r2SCAN predicts that the S_Si-Cl_i associate in diamond cubic Si (charge +1, Cs symmetry, atom: the defect's S, with 3 Si and 1 Cl as neighbours) has an ωE (stiffest axis, all other atoms clamped) of 308 cm^-1, an Einstein wavenumber along the intermediate principal axis (all other atoms fixed) of 260 cm^-1 and a lowest vibrational wavenumber from the single-atom partial Hessian (all other atoms frozen) of 255 cm^-1.